Calculated properties

| Formula | Space group | Functional | Result |
|---|---|---|---|
| C₆H₄N₆ | P2₁/c, No. 14 | r²SCAN+rVV10 | E_hull 444 meV atom⁻¹; atomization energy per atom 4.98 eV/atom; crystallographic density D_x 1.56 g/cm3 |
| PtCu₅ | C2/m, No. 12 | r2SCAN | bare conduction-electron plasma energy E_p 6.65 eV; minimum principal-axis bare plasma energy ħω_p,min 6.29 eV; plasmonic quality factor −ε_1/ε_2 at 633 nm 0.68; solar energy absorption of an opaque layer 30 %; luminous transmittance of a 10 nm thick film 28 %; hyperbolic spectral bandwidth Δ(ħω) 0.00 eV |
| Sc₃Pd₄ | R-3, No. 148 | r2SCAN | heat of formation -0.9 eV/atom |
| CaAs₃ | P-1, No. 2 | r2SCAN | elastic modulus c24 -18.8 GPa; elastic modulus c25 6.9 GPa; elastic modulus c26 0.8 GPa; elastic modulus c34 12.9 GPa; elastic modulus c35 -0.8 GPa; elastic modulus c36 -6.3 GPa |
| Li₃BaMnN₃ | R-3, No. 148 | HSE06 | theoretical direct gap E_g^dir 2.28 eV |
| BaMnV₂O₈ | P-3, No. 147 | r²SCAN+U | electron DOS effective mass 14 m₀; conduction band effective density of states N_c at 300 K 1.3e+21 per cm³; energy separation to the next conduction band of the same spin 0.00 eV; ΔE from CBM to opposite-spin CBM 0.39 eV; m_h 5.1 m₀; m_dh* 11 m₀ |
| La₃Ag₂Zn₃ | Cmcm, No. 63 | r2SCAN | principal component of the electric field gradient at the silver site 8.80 ×10²¹ V/m²; electric field gradient asymmetry η at the silver nucleus 0.59 |
| Rb₂Cu₃PdF₁₂ | R-3m, No. 166 | r²SCAN+U | F 2p orbital occupancy per atom 5.7; mean energy of the filled fluorine 2p states measured from the valence band edge -2.89 eV |
| CsBaCuBr4 | P21/m | r²SCAN+rVV10 | absolute value of the nuclear quadrupole coupling constant of barium 43.7 MHz; highest NQR transition frequency for Ba 24.6 MHz; principal component of the electric field gradient at the copper site 1.86 ×10²¹ V/m²; electric field gradient asymmetry η at the copper nucleus 0.03; absolute value of the nuclear quadrupole coupling constant of copper 9.92 MHz; highest NQR transition frequency for Cu 4.96 MHz |
| Pd₈PtAu₃ | P-1, No. 2 | r2SCAN | unsigned on-site spin magnetic moment (Pd, w/ SOC) 0.00 Bohr magnetons; unsigned on-site spin magnetic moment (Pt, w/ SOC) 0.00 Bohr magnetons; total spin mag. moment incl. SO coupling 0.00 μB per formula unit |
| L10 CoNi | - | r2SCAN | mean net atomic charge of Co from Bader analysis 0.14 e; mean net atomic charge of Ni from Bader analysis -0.14 e |
| Ti₂Rh₂In | P4/mbm, No. 127 | r2SCAN | heat of formation -0.7 eV/atom |
| La₄GeBi₂ | I-42d, No. 122 | r²SCAN+rVV10 | saturation magnetisation μ_0M_s 0.087 T; spin polarization at E_F 18 % |
| Ca₂Au₄InGa₃ | P-4m2, No. 115 | r2SCAN | modulus of rigidity 20.3 GPa; modulus of elasticity 56.3 GPa; Poisson's ratio 0.38; crystallographic density D_x 9.39 g/cm3; incompressibility K 79.5 GPa; universal elastic anisotropy index 0.34 |
| Ni3RhS6 | R3 | r2SCAN | Drude plasma energy ħΩ_p 1.41 eV; rms Fermi velocity ⟨v_F²⟩^(1/2) 2.31 ×10⁵ m/s; product of resistivity and mean free path 64.5 ×10⁻¹⁶ Ω m²; smallest principal plasma frequency 1.35 eV; ω_p,max 1.51 eV; resistivity–mean free path product along the best axis 59.9 ×10⁻¹⁶ Ω m² |
| Ni₆OF₁₁ | Cm, No. 8 | r²SCAN+U | elastic modulus c46 15.9 GPa |
| manganese(II) ferrocyanide | P-31m, No. 162 | r²SCAN shifted to the HSE06 gap | n(E ⊥ c) at 589 nm 1.92; index of refraction for c-polarized light (589 nm) 2.10 |
| Rb2SrCd2O4 | C2/m | r2SCAN | CBM effective mass 0.45 m₀ |
| NaAcW₂O₈ | I-4, No. 82 | HSE06 | theoretical electronic band gap 5.9 eV |
| Fe₄Pd₅Pt | P4/mmm, No. 123 | r2SCAN | ρλ along the worst axis 16.8 ×10⁻¹⁶ Ω m²; charge-current spin polarization P_j 35 % |
| Y₂Pt₂Al | C2/c, No. 15 | r2SCAN | bare conduction-electron plasma energy E_p 3.15 eV; minimum principal-axis bare plasma energy ħω_p,min 2.49 eV; position of the lowest plasmon resonance 12.94 eV; plasmonic quality factor −ε_1/ε_2 at 633 nm 0.34; solar energy absorption of an opaque layer 41 %; luminous transmittance of a 10 nm thick film 33 % |
| LiZnFeF₆ | P321, No. 150 | r²SCAN+U | theoretical direct gap E_g^dir 3.64 eV |
| NH₄BAsO₄F | Cc, No. 9 | r²SCAN+rVV10 shifted to the HSE06 gap | optical absorption edge at 1 μm⁻¹ (direct transitions only) 7.14 eV; theoretical E_onset − E_g 0.28 eV; optical absorption edge at 10 μm⁻¹ (direct transitions only) 7.68 eV; 589 nm absorption coefficient due to k-conserving transitions 0.00 per μm; photovoltaic efficiency limit of a 0.5 μm film from direct optical transitions 0.0 % |
| RbSm(CO₃)₂ | C2/c, No. 15 | r2SCAN | CBM effective mass 1.20 m₀ |